Computed values

Calculations on Fe5Co3NiPd (Cm) (-0.75% uniaxial strain along [010]) with SevenNet-0 (machine-learned potential) yield an elastic strain energy of 0.266 meV atom⁻¹ and a uniaxial tensile stress (negative in compression) of -0.965 GPa.
Calculations on CH3N3O2S (P-1) (+3% uniaxial strain along [001]) with r2SCAN+D3(BJ) yield an elastic strain energy of 0.100 meV atom⁻¹ and a uniaxial tensile stress (negative in compression) of 0.149 GPa.
With hybrid DFT (HSE06), we obtain for Ta2TiSi3C6 (P3m1) (+2% biaxial strain in the (11-20) plane) an elastic strain energy of 12.55 meV atom⁻¹ and a mean in-plane stress σ∥ (positive = tensile) of 8.437 GPa.
With SevenNet-0 (machine-learned potential), we obtain for CuSbAs2 (I-42d) (+3% biaxial strain in the (001) plane, other dimensions held) an elastic strain energy of 12.74 meV atom⁻¹ and a mean in-plane stress σ∥ (positive = tensile) of 2.529 GPa.